## V6IrAu (space group No. 200), v_Au^× center, 32-atom cell, from the pure elements
PET-OMat-S (machine-learned potential) results
formation energy: 3.10 eV

## CaWO4 (space group No. 15), Mg_Ca center, 1 in 4
HISS results
computed widest gap near the Fermi level: 6.409 eV
computed gap between filled and empty levels: 6.409 eV